Simulation summary

Crystal & Case & Theory & Remark & Result \\
\hline
reduced-density amorphous InGaZnO$_{4}$ (ρ = 5.53 g cm⁻³) & In atom (bonded to 6 O at 2.15 to 2.32 Å), quenched sample no. 4, free of defects & HSE06 on r2SCAN geometries & such values missed their lab check, which had only other elements; a learned potential made the glass & quadrupole coupling C_Q of ¹¹⁵In 127 MHz \\
amorphous form of In$_{2}$O$_{3}$ & In atom (with a share of the trapped electrons; neighbours O at 2.15, 2.17, 2.51 and 2.52 Å; nearest metal In at 3.09 Å; 1.71 Å from the defect) at an O vacancy (charge 0; the missing O was bonded to 3 In; nearest metals In at 1.7 Å, In at 2.1 Å, In at 2.3 Å, In at 3.3 Å and In at 4.0 Å) & r2SCAN meta-GGA & such values missed their lab check, which had only other elements; a learned potential made the glass; the structure isn't a minimum in HSE06; it may ionize in a larger cell; the sign means little, as η is near 1 & quadrupole coupling C_Q of ¹¹⁵In -267 MHz; field-gradient asymmetry η 0.92 \\
a-InGaZnO (In:Ga:Zn = 2:1:2) & In atom (bonded to 5 O; 2.65 Å from the defect) at interstitial H (charge +1; as a hydroxyl; nearest metals In at 2.5 Å, In at 2.7 Å, In at 2.8 Å, Zn at 2.8 Å and In at 2.9 Å) & HSE06 on r2SCAN geometries & such values missed their lab check, which had only other elements; a learned potential made the glass; includes a lasting rearrangement of the glass & quadrupole coupling C_Q of ¹¹⁵In -252 MHz \\
a-InGaZnO (In:Ga:Zn = 2:1:1) & In atom (bonded to 4 O and 1 H; to 5 O without the defect; 2.21 Å from the defect) at an O vacancy holding one H (charge +1; as H on metal; the missing O was bonded to 1 In, 1 Ga and 1 Zn; nearest metals Ga at 1.8 Å, In at 2.3 Å, Zn at 2.6 Å, Ga at 3.3 Å and Zn at 3.5 Å) & r2SCAN meta-GGA & such values missed their lab check, which had only other elements; a learned potential made the glass & quadrupole coupling C_Q of ¹¹⁵In 321 MHz; field-gradient asymmetry η 0.20 \\
a-InGaZnO (In:Ga:Zn = 10:1:1) & In atom (bonded to 6 O; 3.66 Å from the defect) (the higher in coupling of 2 such) at an O vacancy holding two H (charge 0; as two H on metals; the missing O was bonded to 4 In; nearest metals In at 2.1 Å, In at 2.2 Å, In at 2.3 Å, In at 2.3 Å and In at 3.4 Å) & HSE06 on r2SCAN geometries & such values missed their lab check, which had only other elements; a learned potential made the glass & quadrupole coupling C_Q of ¹¹⁵In 205 MHz \\
a-InGaZnO (In:Ga:Zn = 3:1:2) & In atom (with a share of the trapped electrons; neighbours O at 2.05, 2.08, 2.27, 2.33 and 2.59 Å; nearest metal In at 2.82 Å; 3.59 Å from the defect) at interstitial H (charge -1; as a hydroxyl; nearest metals Zn at 2.2 Å, In at 2.5 Å, In at 2.7 Å, Ga at 3.3 Å and Ga at 3.3 Å) & HSE06 on r2SCAN geometries & such values missed their lab check, which had only other elements; a learned potential made the glass; the structure isn't a minimum in HSE06; it may ionize in a larger cell; metals trap two of the electrons, and in HSE06 such forms are almost never as stable as charge +1; includes a lasting rearrangement of the glass & quadrupole coupling C_Q of ¹¹⁵In 252 MHz; field-gradient asymmetry η 0.76 \\